Computed values

## bare CoSi₂(111) slab whose topmost trilayer is Si–Co–Si, C atom (in C4H12NSi; bonded to 2 H, N and C; one of 2 alike) of reacted SiH3(NEt2) (split into C4H12NSi (on Co and Si) and H (on Co and Si)), areal coverage of 0.91 per square nanometer
r²SCAN on r²SCAN+rVV10 geometries results
remark: other products may be lower
Bader charge of C (ground state): 0.31 e
Bader charge of C (with the core hole, counting its charge): -0.78 e
adsorbate's gain of Bader electrons with the core hole (which overstates the charge transfer): 0.46
range of the initial-state C 1s shifts over the like atoms (highest less lowest): 0.07 eV

## orthorhombic Ni₃Sb, a < b setting
HSE results
remark: not checked against measurements; this method has a lower state, which isn't used
ballistic conductance per area (across the (001) plane): 0.885 ×10¹⁵ S/m²
ballistic conductance per area (across the (100) plane): 0.984 ×10¹⁵ S/m²
ballistic conductance per area (across the (010) plane): 0.755 ×10¹⁵ S/m²
ballistic conductance per area (across the (110) plane): 0.937 ×10¹⁵ S/m²
ballistic conductance per area (across the (101) plane): 0.980 ×10¹⁵ S/m²
ballistic conductance per area (across the (011) plane): 0.810 ×10¹⁵ S/m²

## gas-phase reaction Si(CH3)2(N(CH3)2)2 + C6H5OH → Si(CH3)2(OC6H5)(N(CH3)2) + HN(CH3)2, second reactant: a molecular model of a phenolic hydroxyl; surface modeled: an oxidised carbon mask, or a resist
PBE0-D3(BJ)//ωB97X-D3(BJ) results
remark: not checked against measurements
reaction enthalpy at 298 K: -46.6 kJ/mol

## overall ALD reaction MoO₂I₂(g) + 3 CH₃CH₂OH(g) → Mo(s) + 3 CH₃CHO(g) + 2 H₂O(g) + 2 HI(g)
r²SCAN+rVV10//rev-vdW-DF2 results
remark: this method missed its lab check, putting depositions too far uphill
electronic reaction energy: 3.50 eV
reaction free energy with each gas at 1 bar (200 °C): 0.93 eV
reaction free energy with each gas at 1 bar (300 °C): 0.49 eV
reaction free energy with each gas at 1 bar (400 °C): 0.06 eV